Computed values

r²SCAN ΔSCF on r²SCAN+rVV10 geometries run on Si(100)-p(2×2) (clean, buckled dimers), Si atom (in C3H9Si; bonded to 3 C, and to Si of the surface) of reacted SiMe3(OH) (split into C3H9Si (on Si) and OH (on Si)), at a coverage of 0.85/nm² (remark: its lab check passed, but had no case like this; other products may be lower) finished: Si 2p3/2 XPS binding energy referred to the vacuum level of the surface before adsorption and calibrated to a single measured peak = 104.83 eV, Si 2p3/2 chemical shift referenced to the substrate's own Si 2p3/2 line = 0.58 eV, Si 2p3/2 CLS in the initial-state approximation, relative to the substrate peak = -0.50 eV, relaxation contribution to the Si 2p3/2 chemical shift with respect to the substrate peak = 1.08 eV
HSE06 ΔSCF on r²SCAN+rVV10 geometries run on amorphous SiO2 surface at a coverage of 4.1 Si-CH3 groups per nm², surface Si atom (bonded to 2 O and C, and to F of the adsorbate; 1.9 Å below the adsorbate-free surface's top heavy atom) beside reacted BF3 (split into CH3BF2 (with CH3 from the slab, with no bond to the surface) and F (on Si)), at a coverage of 0.69/nm² (remark: its lab check passed, but had no case like this; one small patch, and a learned potential made the glass; other products may be lower) finished: Si 2p3/2 XPS binding energy referred to the vacuum level of the surface before adsorption and calibrated to a single measured peak = 107.77 eV, Si 2p3/2 chemical shift referenced to the substrate's own Si 2p3/2 line = -0.33 eV